{"compound": "NaCu5S3", "space_group": "P6_322", "method": "PET-MAD corrected by r2SCAN, by classical dynamics", "remark": "an upper limit", "log₁₀ of the 600 K Cu self-diffusivity D* (defect-free lattice, may be an upper limit) [log₁₀ of cm²/s]": -9.13}
{"compound": "Ta4Fe2Al", "space_group": "P6/mmm", "system": "(10-12) surface", "method": "r2SCAN", "γ_surf [J/m^2]": 2.75}